Computed values

Formula  Symmetry  Functional  Magnetic moment [μB per atom]
InYSe2  R-3m, #166  r2SCAN+rVV10  0.0
Pb3SiO8  Immm, #71  r²SCAN  0.0
ZnCa2Se3  Cc, #9  r2SCAN+rVV10  0.0
Al6Ta10B  P-31m, #162  r²SCAN  0.0
RuNiCaB2  Fdd2, #43  r²SCAN  0.0
SnSc3O  P4/mbm, #127  r2SCAN+rVV10  0.0
AlFePu  C2/m, #12  r²SCAN  1.2
TlRbGeS3  C2/m, #12  r2SCAN+rVV10  0.0